(10-10) surface of fluorinated wurtzite-type ZnO, 11.9 F atoms/nm², ligand transfer F* + HCl → Cl* + HF, which hands Cl to a top Zn atom (originally bonded to 4 F and 1 O), 1.34 nm² cell by r2SCAN+rVV10 (remark: the surface is metastable, as it has a lower form) => equilibrium length of the newly formed Cl-Zn bond in the optimized product structure 2.29 Å